vdW-DF3-opt2 run on orthorhombic Al2Se2Te (space group Immm, #71) finished: average volume per atom = 24 Å³/atom
r²SCAN run on cubic LiHfIrGe (space group F-43m, #216), [001]–[110] shear strain: +3% finished: lowest zone-centre optic mode frequency (negative when imaginary) = 152.2 1/cm, average electronic part of the relative permittivity = 15.55, long-wavelength refractive index n∞ averaged over polarisation directions = 3.943
GGA-PBEsol run on BaRaCaSO6 (space group F-43m) finished: bulk elastic modulus = 129 GPa
GGA-PBEsol run on hexagonal Ti4SiC2As (space group P-6m2, #187) finished: C33 = 302.8 GPa, C44 = 156.1 GPa, isotropic Poisson ratio (VRH) = 0.267, longitudinal wave speed cL in a polycrystal = 7.729 km/s, shear sound speed (polycrystalline) = 4.355 km/s, elastic-constant Debye temperature TD = 617.2 K
r²SCAN run on PdNiAuIn (space group Pmmm), -3% biaxial strain in the (001) plane, other dimensions held (remark: without LO-TO splitting) finished: highest optical phonon frequency at Γ = 231 1/cm
r²SCAN run on tetragonal HfPd6Zn (space group P4/mmm, #123) finished: heat of formation = -0.6 eV atom⁻¹
GGA-PBEsol run on tetragonal Sc3NiIn2 (space group P4/mmm, #123) finished: c-axis unscreened plasma energy = 3.820 eV, ρ × λ (directional average) = 14.31 10⁻¹⁶ Ω m², basal-plane ρλ = 13.68 10⁻¹⁶ Ω m², ρλ product along [001] = 15.77 10⁻¹⁶ Ω m², isotropic Poisson ratio (VRH) = 0.278, longitudinal wave speed cL in a polycrystal = 4.906 km/s
PBEsol+DMFT run on rhombohedral Mo2AlC (space group R-3m, #166) finished: theoretical energy gap = 0.0 eV